Relaxed structures from a DFT study of the aqueous cleavage of the Sn-O bond of Sn(OH)3-OZn(OH)(H2O)2 (a cluster model of an oxide of In, Ga, Zn or Sn, such as IGZO or ITO) by oxalic acid; 3 further explicit waters

They can include metastable forms and fragments. Learned potentials proposed many of the starting structures.

The reactants' complex (2 C, 16 H, 14 O, 1 Sn and 1 Zn atoms, singlet), relaxed in B3LYP-D4 in a continuum of water:
34
pbc="F F F"
O -0.452 0.601 -2.978
Zn -0.981 0.05 -1.083
O -2.5 -1.196 -1.917
O -2.367 0.539 0.362
O 0.327 1.521 -0.259
Sn 2.316 1.438 -0.623
O 3.506 3.03 -0.55
O 2.755 -0.515 -0.511
O 2.012 1.409 -2.646
O -0.874 -2.268 1.819
C -0.788 -1.483 2.818
O -1.343 -1.633 3.922
C 0.071 -0.224 2.6
O -0.527 0.84 2.275
O 1.32 -0.347 2.728
O 0.166 -1.54 -0.503
O -3.291 -2.07 0.528
O 2.701 1.407 1.525
H 0.481 0.985 -2.97
H -2.155 -1.844 -2.551
H -2.897 -1.717 -1.178
H -1.853 0.69 1.2
H -2.923 -0.253 0.544
H 3.612 3.416 -1.435
H 3.113 -0.842 -1.352
H 2.269 2.237 -3.081
H 0.148 1.5 0.71
H -0.15 -1.851 0.398
H -1.027 1.27 -3.382
H 1.12 -1.298 -0.415
H -2.499 -2.316 1.062
H -4.045 -2.541 0.912
H 2.129 0.732 2.067
H 2.625 2.272 1.963

The products' complex (2 C, 16 H, 14 O, 1 Sn and 1 Zn atoms, singlet), relaxed in B3LYP-D4 in a continuum of water:
34
pbc="F F F"
O -2.742 2.319 0.32
Zn -1.001 1.983 -0.579
O -1.155 0.209 -1.508
O 0.327 1.889 0.898
O -0.237 3.246 -1.911
Sn 0.351 -2.097 0.966
O 0.507 -3.661 -0.323
O -1.564 -1.577 0.361
O 0.026 -3.323 2.549
O 4.421 -1.125 0.58
C 3.209 -1.305 0.498
O 2.511 -2.062 1.27
C 2.395 -0.583 -0.629
O 1.157 -0.906 -0.696
O 2.96 0.224 -1.37
O 1.638 1.886 -3.105
O -3.136 0.15 1.689
O 0.291 -0.355 2.08
H -3.496 2.466 -0.275
H -1.479 -0.475 -0.84
H -0.229 -0.095 -1.636
H 1.237 2.062 0.609
H 1.004 -0.352 2.737
H 0.23 -4.481 0.115
H -2.05 -2.353 0.038
H 0.49 2.759 -2.426
H -2.966 1.5 0.882
H -2.799 0.244 2.593
H 1.27 1.34 -3.817
H 2.066 1.244 -2.483
H -2.545 -0.526 1.256
H -0.168 -2.809 3.348
H 0.34 0.971 1.375
H -0.862 3.593 -2.568

An intermediate (2 C, 16 H, 14 O, 1 Sn and 1 Zn atoms, singlet), relaxed in B3LYP-D4 in a continuum of water:
34
pbc="F F F"
O 2.033 -0.053 -2.137
Zn 1.764 -0.925 -0.234
O 3.568 -1.897 -0.508
O 1.821 -1.612 1.765
O 1.318 0.912 0.463
Sn -0.309 2.07 -0.127
O 0.309 3.878 0.534
O -1.172 1.624 1.675
O 0.641 2.174 -1.946
O -1.379 0.336 -0.959
C -2.535 0.558 -1.486
O -3.261 -0.295 -1.986
C -2.989 2.056 -1.456
O -2.151 2.874 -0.913
O -4.075 2.371 -1.932
O 0.065 -1.919 -0.785
O -1.186 -2.989 1.336
O -0.527 -0.728 2.741
H 1.73 -0.607 -2.874
H 3.7 -2.723 -0.014
H 3.816 -2.088 -1.427
H 0.989 -1.304 2.217
H 1.831 -2.578 1.855
H 0.832 4.325 -0.149
H -2.125 1.805 1.671
H 0.013 2.348 -2.664
H 1.424 0.948 1.426
H -0.575 -1.191 -0.987
H 1.493 0.797 -2.182
H -0.364 -2.403 -0.026
H -2.135 -3.075 1.158
H -1.097 -2.189 1.908
H -0.669 -0.656 3.696
H -0.794 0.157 2.349

An intermediate (2 C, 16 H, 14 O, 1 Sn and 1 Zn atoms, singlet), relaxed in B3LYP-D4 in a continuum of water:
34
pbc="F F F"
O -2.747 0.155 0.091
Zn -1.349 -0.269 -1.444
O -2.82 -1.225 -2.7
O -1.024 -2.213 -0.623
O 0.054 0.787 -0.351
Sn 0.771 0.258 1.516
O -1.156 0.558 2.15
O -1.967 1.531 -2.498
O 0.465 -1.766 1.492
O 1.489 0.234 3.551
C 1.847 1.367 4.053
O 2.277 1.53 5.191
C 1.702 2.599 3.092
O 1.245 2.328 1.918
O 2.019 3.718 3.486
O 2.657 -0.03 0.758
O 2.45 -1.12 -1.708
O 0.13 -0.6 -2.941
H -3.362 -0.575 0.26
H -3.249 -1.996 -2.295
H -3.545 -0.643 -2.979
H -0.435 -2.132 0.19
H -0.539 -2.78 -1.242
H -1.344 0.063 2.962
H -2.042 2.298 -1.907
H 1.306 -2.244 1.419
H 2.56 -0.689 -0.815
H -1.324 1.798 -3.174
H -2.228 0.284 0.945
H 3.171 0.792 0.766
H 3.247 -0.887 -2.207
H 0.795 1.027 -0.928
H -0.069 -1.36 -3.511
H 1.013 -0.798 -2.517

An intermediate (2 C, 16 H, 14 O, 1 Sn and 1 Zn atoms, singlet), relaxed in B3LYP-D4 in a continuum of water:
34
pbc="F F F"
O -1.971 -0.03 1.252
Zn -1.767 -0.8 -0.585
O -2.871 0.204 -1.884
O -1.966 -2.783 -0.345
O 0.186 -0.696 -0.956
Sn 1.521 -1.419 0.451
O 0.496 -3.19 0.272
O 3.025 -2.299 1.462
O 2.662 -2.026 -1.415
O 0.645 2.905 1.005
C 1.151 2.21 0.098
O 0.644 1.949 -1.032
C 2.561 1.622 0.352
O 2.726 0.342 0.263
O 3.485 2.402 0.587
O -1.942 2.591 -1.6
O -2.053 2.661 1.18
O 0.465 -0.592 1.999
H -1.076 -0.217 1.68
H -2.547 1.175 -1.865
H -2.803 -0.104 -2.803
H -1.022 -3.085 -0.096
H -2.221 -3.276 -1.142
H 0.687 -3.794 1.007
H 3.667 -1.638 1.763
H 2.469 -1.483 -2.199
H -2.072 0.961 1.26
H -2.423 3.17 1.917
H -0.976 2.417 -1.45
H -2.255 2.792 -0.693
H -1.08 2.858 1.161
H 3.629 -2.017 -1.311
H 0.625 -1.057 2.835
H 0.401 0.246 -1.17

An intermediate (2 C, 16 H, 14 O, 1 Sn and 1 Zn atoms, singlet), relaxed in B3LYP-D4 in a continuum of water:
34
pbc="F F F"
O -2.029 1.137 0.885
Zn -1.632 -0.385 -0.544
O -1.708 1.163 -2.032
O -1.542 -1.849 0.972
O 0.414 -0.26 -0.639
Sn 2.032 -0.722 0.546
O 1.008 -2.383 1.173
O 2.985 -1.514 -1.062
O 3.5 -0.964 1.924
O 0.248 2.546 0.822
C 0.863 2.6 -0.286
O 0.351 2.827 -1.403
C 2.394 2.396 -0.236
O 2.855 1.241 0.109
O 3.116 3.358 -0.519
O -3.773 -0.608 -0.734
O -1.61 -1.926 -2.086
O 0.91 0.398 2.155
H -2.042 0.786 1.789
H -2.561 1.623 -2.047
H -1.032 1.857 -1.82
H -0.582 -2.131 1.106
H -2.033 -2.656 0.755
H 1.313 -2.688 2.042
H 1.471 0.527 2.938
H 4.124 -0.222 1.894
H -1.267 1.776 0.862
H -0.7 -2.172 -2.318
H -4.265 -0.227 0.012
H -4.075 -1.529 -0.795
H 3.907 -1.716 -0.841
H -2.016 -1.645 -2.922
H 0.676 1.312 1.813
H 0.702 0.048 -1.511

An intermediate (2 C, 16 H, 14 O, 1 Sn and 1 Zn atoms, singlet), relaxed in B3LYP-D4 in a continuum of water:
34
pbc="F F F"
O -1.853 -0.082 1.121
Zn -1.811 -0.874 -0.681
O -2.845 0.173 -1.982
O -1.805 -2.844 -0.509
O 0.234 -0.685 -1.086
Sn 1.782 -1.56 0.581
O 0.52 -3.186 0.483
O 3.076 -2.186 2
O 2.707 -2.202 -1.095
O 0.726 2.891 1.026
C 1.191 2.137 0.151
O 0.61 1.797 -0.929
C 2.625 1.589 0.351
O 2.819 0.314 0.294
O 3.534 2.406 0.517
O -1.932 2.547 -1.594
O -1.994 2.602 1.193
O 0.536 -0.649 1.912
H -0.933 -0.265 1.511
H -2.529 1.147 -1.917
H -2.752 -0.101 -2.91
H -0.872 -3.071 -0.128
H -1.904 -3.337 -1.34
H 0.414 -3.583 1.362
H 3.836 -2.635 1.597
H 0.501 -1.091 -1.93
H -1.972 0.907 1.154
H -2.367 3.033 1.977
H -0.978 2.347 -1.412
H -2.267 2.75 -0.696
H -1.028 2.825 1.185
H 3.318 -1.524 -1.422
H 0.965 0.093 2.367
H 0.45 0.319 -1.153

An intermediate (2 C, 16 H, 14 O, 1 Sn and 1 Zn atoms, singlet), relaxed in B3LYP-D4 in a continuum of water:
34
pbc="F F F"
O -1.926 -0.007 1.185
Zn -1.657 -0.406 -0.84
O -1.826 1.664 -1.311
O -1.204 -2.406 -0.472
O 0.576 -0.083 -0.735
Sn 1.953 -0.712 1.025
O 0.901 -2.473 1.058
O 3.123 -1.106 2.635
O 3.149 -1.397 -0.461
O 0.583 3.766 1.241
C 1.119 2.922 0.511
O 0.619 2.426 -0.555
C 2.566 2.459 0.864
O 2.881 1.217 0.71
O 3.37 3.321 1.228
O -3.758 -0.688 -1.082
O -1.347 -0.75 -2.921
O 0.473 0.257 2.052
H -1.003 0.105 1.598
H -2.592 2.081 -0.886
H -1.027 2.154 -0.979
H -1.922 -2.878 -0.023
H 1.462 -3.219 0.796
H -0.395 -2.48 0.135
H 3.771 -0.397 2.77
H 0.965 -0.441 -1.552
H -2.384 0.835 1.331
H -1.614 -1.632 -3.227
H -4.202 -1.099 -0.322
H -4.013 -1.224 -1.851
H -1.798 -0.123 -3.51
H 3.863 -0.765 -0.639
H 0.6 0.142 3.006
H 0.694 0.937 -0.777

The products' complex (2 C, 16 H, 14 O, 1 Sn and 1 Zn atoms, singlet), relaxed in B3LYP-D4 in a continuum of water:
34
pbc="F F F"
O 0.05 1.727 -0.176
Zn 1.747 0.876 0.694
O 2.112 -0.44 -0.884
O 3.566 0.188 1.635
O 2.931 2.428 -0.231
Sn -1.767 -1.603 -1.4
O -2.469 -3.38 -0.693
O 0.209 -2.144 -1.292
O -2.307 -2.19 -3.265
O -4.904 0.534 0.423
C -3.887 -0.072 0.089
O -3.703 -0.651 -1.043
C -2.692 -0.177 1.096
O -1.69 -0.873 0.674
O -2.754 0.379 2.188
O 1.539 2.199 2.386
O 0.708 -0.575 1.815
O -1.071 0.249 -1.992
H -0.629 1.957 0.476
H 2.254 0.01 -1.73
H 1.366 -1.109 -1.044
H 3.993 0.848 2.203
H -1.782 0.762 -2.405
H -2.483 -3.373 0.276
H 0.325 -2.989 -0.831
H 3.822 2.15 -0.5
H -0.41 1.145 -0.869
H 1.156 -1.435 1.826
H 1.447 3.136 2.149
H 0.763 1.996 2.933
H -0.196 -0.742 1.438
H -2.019 -1.538 -3.922
H 4.251 -0.092 1.006
H 2.525 2.798 -1.031

The products' complex (2 C, 16 H, 14 O, 1 Sn and 1 Zn atoms, singlet), relaxed in B3LYP-D4 in a continuum of water:
34
pbc="F F F"
O -0.785 1.846 0.252
Zn -2.088 0.187 0.209
O -3.512 1.281 1.412
O -1.216 -0.561 1.945
O -3.086 1.058 -1.502
Sn 2.629 -0.477 0.589
O 1.328 -0.12 2.134
O 1.26 -1.894 -0.031
O 3.928 -1.825 1.381
O 3.399 0.064 -3.514
C 3.03 0.072 -2.341
O 3.535 -0.637 -1.395
C 1.849 1.009 -1.915
O 1.569 0.982 -0.655
O 1.269 1.693 -2.751
O -3.597 -1.352 0.173
O -0.948 -1.011 -1.072
O 3.857 1.089 1.037
H 0.107 1.606 -0.115
H -3.127 1.643 2.226
H -3.901 2.043 0.953
H -1.326 -1.519 2.047
H -0.218 -0.387 2.016
H 1.54 0.704 2.597
H 1.667 -2.504 -0.666
H -3.565 0.406 -2.04
H -1.093 2.605 -0.266
H -0.072 -1.342 -0.679
H -3.242 -2.237 -0.012
H -4.101 -1.443 0.998
H -0.715 -0.557 -1.896
H 3.55 -2.718 1.355
H 4.554 0.8 1.646
H -2.481 1.5 -2.12

The reactants' complex (2 C, 16 H, 14 O, 1 Sn and 1 Zn atoms, singlet), relaxed in B3LYP-D4 in a continuum of water:
34
pbc="F F F"
O -0.982 0.218 -2.855
Zn -1.443 -0.53 -1.011
O -2.928 -1.72 -2.009
O -2.917 -0.119 0.377
O -0.266 0.973 -0.168
Sn 1.755 1.135 -0.469
O 3.681 1.731 -0.498
O 2.059 -0.874 -0.278
O 1.364 1.261 -2.477
O -1.655 -2.196 4.117
C -1.159 -1.987 2.988
O -1.147 -2.791 2.01
C -0.493 -0.62 2.748
O -1.224 0.33 2.346
O 0.75 -0.542 2.943
O -0.296 -2.084 -0.393
O 1.263 3.364 -0.399
O 1.905 1.367 1.706
H -1.005 -0.42 -3.585
H -2.583 -2.231 -2.76
H -3.364 -2.373 -1.437
H -2.457 0.01 1.254
H -3.56 -0.836 0.503
H 3.874 2.225 -1.31
H 2.785 -1.19 -0.837
H 2.089 0.899 -3.01
H -0.502 0.988 0.785
H -0.573 -2.36 0.533
H -0.049 0.612 -2.831
H 0.64 -1.736 -0.323
H 1.827 3.886 0.197
H 0.346 3.548 -0.13
H 2.822 1.438 2.021
H 1.445 0.622 2.255
